DFT results

With PBE, we obtain for the (11-20) surface of In2PSb (space group R-3m) (8.0 Å film) a workfunction of 4.1 eV.
With PBEsol, we obtain for the (010) surface of Ti2CN (space group Cmmm) (17.0 Å film) a workfunction of 3.6 eV.
With LDA, we obtain for the (110) PdCoGeSi surface (space group P4mm) (4.6 Å film) a workfunction of 5.0 eV.
With PBE+D3(BJ), we obtain for a sheet of CuGaI4 (space group C2/m) (2 layers) a workfunction of 5.0 eV.